PET-MAD-S 1.6 (machine-learned potential) predicts that rhombohedral Mg1 Sb2 Sn2 (R-3m, #166) has a heat of formation of -0.1 eV atom⁻¹.
SevenNet-l3i5 (machine-learned potential) predicts that rhombohedral lutetium sesquiselenide (R-3, #148) has a heat of formation of -1.8 eV atom⁻¹.
DFT-LDA gives tetragonal Co1 In1 Pt6 (P4/mmm, #123) (remark: not the ground state) a heat of formation of -0.2 eV atom⁻¹.
revTPSS gives ZrVSi2O7 (C2) (spins ferromagnetic) (remark: doubtful: it includes the strain energy of another functional's geometry) a heat of formation of -2.8 eV atom⁻¹.
r2SCAN+D3(BJ) gives orthorhombic In1 Sc1 Te3 (Cmc2_1, #36) a heat of formation of -0.9 eV atom⁻¹.
HSE06 hybrid DFT predicts that tetragonal Ag2 Ge1 Mg1 S4 (I-42m, #121) has a heat of formation of -0.6 eV atom⁻¹.
DFT-LDA gives cubic tricesium hexafluoroscandate (Fm-3m, #225) a heat of formation of -3.5 eV atom⁻¹.
MACE-MPA-0 (machine-learned potential) gives monoclinic Co3 Ge3 Pd1 Si1 (Cm, #8) a heat of formation of -0.3 eV atom⁻¹.